Simulation summary

When a (20-25)-oriented surface of SiB4CP4 (R3m, No. 160) is calculated with r²SCAN (remark: may be polar), the surface energy γ is 2.28 J m⁻².
When SrAuIn4 (Cmcm, No. 63) is calculated with r²SCAN, the enthalpy of formation is -0.47 eV/atom.
When a (110)-oriented surface of MgCdI4 (I-4, No. 82) is calculated with r²SCAN, the surface energy γ is 0.20 J m⁻².
When M-gadolinium niobate is calculated with Boltzmann equation in r2SCAN, the relative coherence contribution to the lattice thermal conductivity at 300 K (BTE, r2SCAN) is 8.27 % and the average relative linewidth ⟨Γ/ω⟩ at 300 K from the r2SCAN phonon Boltzmann equation is 2.42 %.
We ran r²SCAN on lithium titanium disulfide (LiTiS2) (P63/mmc, No. 194) and found that its largest local moment is 0.72 μ_B, its μ_0M_s is 0.00 T and its magnetic energy difference ΔE = E_other − E_FM (lowest-energy other order) is -1.7 meV per magnetic atom.
When a (109)-oriented surface of ZrNb2SnH6 (I4/mmm, No. 139) is calculated with r²SCAN, the surface energy γ is 0.94 J m⁻².
When BNSe (P21, No. 4) is calculated with HSE06, the calculated E_gap is 1.88 eV.
When Mg4VO5 (R-3m, No. 166) (temperature: 300) is calculated with Boltzmann equation in PET-OMat, on a structure that the potential relaxed and DFT didn't (remark: without scattering by spins), the lattice thermal conductivity κ_b at 300 K from BTE calculations with an ML potential is 22.77 W/(m K) and the MLIP-based BTE lattice thermal conductivity along c at 300 K is 15.47 W/(m K).